DFT results

When the 119Sn Mössbauer resonance in Ba2ZnSnS5 (No. 36) is calculated with r²SCAN+rVV10, the Sn isomer shift δ (vs. CaSnO3 or SnO2) is 1.20 mm/s, the tin quadrupole splitting Δ is 0.99 mm/s, the main component Vzz of the EFG tensor at Sn is -11.8 ×10²¹ V/m² and the η of the EFG at Sn is 0.32.

When the 119Sn Mössbauer spectrum of Mg2InSn (P4/mmm) is calculated with r2SCAN meta-GGA, the Sn isomer shift δ (vs. CaSnO3 or SnO2) is 2.31 mm/s, the tin quadrupole splitting Δ is 0.84 mm/s, the main component Vzz of the EFG tensor at Sn is -10.2 ×10²¹ V/m² and the η of the EFG at Sn is 0.00.

When the 119Sn Mössbauer resonance in Mg4Zn3Sn (No. 123) is calculated with r2SCAN meta-GGA, the Sn isomer shift δ (vs. CaSnO3 or SnO2) is 2.21 mm/s, the tin quadrupole splitting Δ is 0.13 mm/s, the main component Vzz of the EFG tensor at Sn is -1.58 ×10²¹ V/m² and the η of the EFG at Sn is 0.00.

When the 119Sn Mössbauer resonance in LaSnBi3 (No. 57) is calculated with r²SCAN+rVV10, the Sn isomer shift δ (vs. CaSnO3 or SnO2) is 3.12 mm/s, the tin quadrupole splitting Δ is 0.62 mm/s, the main component Vzz of the EFG tensor at Sn is -6.69 ×10²¹ V/m² and the η of the EFG at Sn is 0.88.

When the 119Sn Mössbauer resonance in CdSnSbP (No. 24) is calculated with r²SCAN+rVV10, the Sn isomer shift δ (vs. CaSnO3 or SnO2) is 1.82 mm/s, the tin quadrupole splitting Δ is 0.37 mm/s, the main component Vzz of the EFG tensor at Sn is -4.13 ×10²¹ V/m² and the η of the EFG at Sn is 0.67.

We ran r2SCAN meta-GGA on the 119Sn Mössbauer resonance in SrPt4Sn12 (No. 204) and found that its Sn isomer shift δ (vs. CaSnO3 or SnO2) is 2.16 mm/s, its tin quadrupole splitting Δ is -0.87 mm/s, its main component Vzz of the EFG tensor at Sn is 9.13 ×10²¹ V/m² and its η of the EFG at Sn is 0.97.

When the 119Sn Mössbauer resonance in Sn2AsS (No. 166) is calculated with r2SCAN meta-GGA, the Sn isomer shift δ (vs. CaSnO3 or SnO2) is 3.07 mm/s, the tin quadrupole splitting Δ is -0.12 mm/s, the main component Vzz of the EFG tensor at Sn is 1.45 ×10²¹ V/m² and the η of the EFG at Sn is 0.00.

When the 119Sn Mössbauer resonance in Tl2Sn2Si2O7 (No. 164) is calculated with r2SCAN meta-GGA, the Sn isomer shift δ (vs. CaSnO3 or SnO2) is 2.50 mm/s, the tin quadrupole splitting Δ is 2.00 mm/s, the main component Vzz of the EFG tensor at Sn is -24.2 ×10²¹ V/m² and the η of the EFG at Sn is 0.00.